Calculated properties

At the r2SCAN+rVV10//rev-vdW-DF2 level, CCC* → C2* + C* on Si-terminated CoSi2(111) (remark: the same calculation in rev-vdW-DF2 missed its lab check; the surface itself rearranges) shows a reaction barrier measured from the adsorbed reactant of 0.82 eV.
At the RPBE//rev-vdW-DF2 level, the reaction CF3C(O)2CHC(CF3)O* → CHC(CF3)O* + CF3C(O)O* on Rh(111) shows a reaction barrier measured from the adsorbed reactant of 0.04 eV.
At the r2SCAN+rVV10//rev-vdW-DF2 level, CH3F* → CH3* + F* on Mo(111) (remark: the same calculation in rev-vdW-DF2 missed its lab check) shows a reaction barrier measured from the adsorbed reactant of 0.70 eV and a saddle-point energy with respect to the gaseous reactant of 0.17 eV.
At the rev-vdW-DF2 level, the reaction RuO(dmpd)* → Ru(dmpd)* + O* on Ru(10-11) (dmpd: 2,4-dimethylpentadienyl) (remark: this method missed its lab check) shows a reaction barrier measured from the adsorbed reactant of 0.21 eV.
According to r2SCAN+rVV10//rev-vdW-DF2, the reaction Mo((CH3)3CNH)(NH)* → Mo((CH3)3CNH2)N* on Mo/N-terminated β-Mo2N(001) (remark: the same calculation in rev-vdW-DF2 missed its lab check) has a reaction barrier measured from the adsorbed reactant of 2.51 eV.
At the optB88-vdW//rev-vdW-DF2 level, cleavage of chlorine from surface-bound SiBr3Cl, with SiBr3 and Cl both staying adsorbed, on Mo3Si(110) terminated by silicon (remark: the same calculation in rev-vdW-DF2 missed its lab check; DFT didn't follow the whole path) shows a reaction barrier measured from the adsorbed reactant of 0.21 eV and a saddle-point energy with respect to the gaseous reactant of -0.50 eV.
At the optB88-vdW//rev-vdW-DF2 level, the dissociation of adsorbed TiBr4 into adsorbed TiBr3 and Br on the N/Ti-terminated TiN(100) surface (remark: the same calculation in rev-vdW-DF2 missed its lab check) shows a reaction barrier measured from the adsorbed reactant of 0.96 eV and a saddle-point energy with respect to the gaseous reactant of -2.98 eV.
At the r2SCAN+rVV10//rev-vdW-DF2 level, the reaction HCN* → CN* + H* on Co(0001) (remark: the same calculation in rev-vdW-DF2 missed its lab check) shows a reaction barrier measured from the adsorbed reactant of 1.03 eV and a saddle-point energy with respect to the gaseous reactant of -1.05 eV.